Calculated properties

HfSi2N4 (Pm)
functional: PBE
theoretical density: 5.582 g/cm3
mean nearest-neighbour distance: 1.797 angstrom
lattice parameter a: 7.842 angstrom
lattice parameter b: 3.083 angstrom
lattice parameter c: 7.863 angstrom
cell angle beta (conventional cell): 114.5 deg

Ga2NP (P-6m2)
functional: rev-vdW-DF2
theoretical density: 4.263 g/cm3
mean nearest-neighbour distance: 2.110 angstrom
lattice parameter a: 3.655 angstrom
lattice parameter c: 6.207 angstrom
average distance from the Ga site to its 3 nearest neighbors: 2.110 angstrom

zinc selenate (ZnSeO4) (P2/c)
functional: PBE
theoretical density: 5.443 g/cm3
mean nearest-neighbour distance: 1.821 angstrom
lattice parameter a: 4.685 angstrom
lattice parameter b: 5.624 angstrom
lattice parameter c: 4.851 angstrom
cell angle beta (conventional cell): 96.02 deg

germanium telluride (GeTe) (Ibam)
functional: rVV10
theoretical density: 4.460 g/cm3
mean nearest-neighbour distance: 2.816 angstrom
lattice parameter a: 10.81 angstrom
lattice parameter b: 13.34 angstrom
lattice parameter c: 4.135 angstrom
d_min(Ge–any atom): 2.816 angstrom
experiment: GeTe (R3m): density 6.14 g/cm³

MgCuO2 (P3m1)
functional: PBEsol
theoretical density: 4.317 g/cm3
mean nearest-neighbour distance: 1.948 angstrom
lattice parameter a: 3.237 angstrom
average distance from the Cu site to its 4 nearest neighbors: 1.955 angstrom

zinc manganite (ZnMn2O4) (I4_1/a)
functional: r2SCAN
remark: not the ground state
theoretical density: 5.292 g/cm3
mean nearest-neighbour distance: 1.938 angstrom
lattice parameter a: 6.053 angstrom
lattice parameter c: 8.195 angstrom
average distance from the Zn site to its 4 nearest neighbors: 1.987 angstrom
experiment: ZnMn2O4 (hetaerolite, I41/amd): density 5.23 g/cm³ (calculated from X-ray cell)

ordered CsBaCl1.5Br1.5 (P-4m2)
functional: PBE
theoretical density: 3.148 g/cm3
mean nearest-neighbour distance: 3.271 angstrom
lattice parameter a: 6.108 angstrom
lattice parameter c: 12.53 angstrom
average distance from the Ba site to its 6 nearest neighbors: 3.117 angstrom

bcc nickel
functional: PBEsol
theoretical density: 9.321 g/cm3
mean nearest-neighbour distance: 2.386 angstrom
lattice parameter a: 2.755 angstrom
d_min(Ni–any atom): 2.386 angstrom
experiment: Ni (bcc, Im-3m): a = 2.82 Å (film, for GaAs(001), epitaxial on GaAs(001), grown at 170 K); Ni (cubic, Fm-3m): density 8.9 g/cm³ (293 K)

AuCuF2 (R3m), 1.5 GPa
functional: PBE
theoretical density: 9.032 g/cm3
mean nearest-neighbour distance: 2.056 angstrom
average first-shell bond length around the F site: 2.123 angstrom

GeZnO2 (Cmmm)
functional: r2SCAN
theoretical density: 4.713 g/cm3
mean nearest-neighbour distance: 1.961 angstrom
lattice parameter a: 8.328 angstrom
lattice parameter b: 8.855 angstrom
lattice parameter c: 3.249 angstrom
average distance from the Ge site to its 4 nearest neighbors: 2.257 angstrom

ordered SrZr0.5Ti0.5O3 (P4mm)
functional: PBEsol
theoretical density: 5.200 g/cm3
mean nearest-neighbour distance: 2.077 angstrom
lattice parameter a: 5.638 angstrom
lattice parameter c: 4.122 angstrom
average distance from the Sr site to its 12 nearest neighbors: 2.859 angstrom

rock-salt ScSb (Fm-3m), -2% uniaxial strain along [001]
functional: LDA
theoretical density: 5.907 g/cm3
mean nearest-neighbour distance: 2.819 angstrom
minimum first-shell distance around Sb: 2.819 angstrom
longest center-to-vertex distance in the Sb coordination polyhedron: 2.883 angstrom
average Poisson strain: 0.233 %

Ge3Hf3N8 (Pm)
functional: PBEsol
theoretical density: 7.128 g/cm3
mean nearest-neighbour distance: 1.902 angstrom
lattice parameter a: 8.274 angstrom
lattice parameter b: 3.255 angstrom
lattice parameter c: 8.315 angstrom
cell angle beta (conventional cell): 115.8 deg

rutile-type zirconia (P4_2/mnm)
functional: PBEsol
theoretical density: 5.399 g/cm3
mean nearest-neighbour distance: 2.093 angstrom
lattice parameter a: 4.842 angstrom
lattice parameter c: 3.233 angstrom
d_min(Zr–any atom): 2.093 angstrom
experiment: ZrO2 (baddeleyite, P21/c): density 5.82 g/cm³ (mineral)

ZrPtSi (P4/nmm)
functional: PBEsol
theoretical density: 9.075 g/cm3
mean nearest-neighbour distance: 2.634 angstrom

RuFeO3 (R3m)
functional: PBE
theoretical density: 5.298 g/cm3
mean nearest-neighbour distance: 1.902 angstrom
lattice parameter a: 5.467 angstrom
lattice parameter c: 7.445 angstrom
average distance from the Ru site to its 3 nearest neighbors: 1.901 angstrom